amorphous-phase ZnSnO₃, reaction Zn-O + H2 → Zn-H + H-O of one molecule with one Zn-O bond, at one 2.07 Å bond picked for a low transition state, with the attacked Zn bonded to 4 O, and the leaving O to 3 Zn and 1 Sn at angles of 97°, 111° and 125° to the bond, with the molecule beside it, before it reacts by r2SCAN+rVV10 (remark: a learned potential made the glass; other bonds change too) → r(Zn_attacked–O_leaving) 4.25 Å, Zn···H separation of the attacked centre and the guest molecule's attacking atom 2.66 Å, distance of the transferred hydrogen from the incoming molecule's attacking hydrogen 0.76 Å, leaving O–transferred H separation 1.93 Å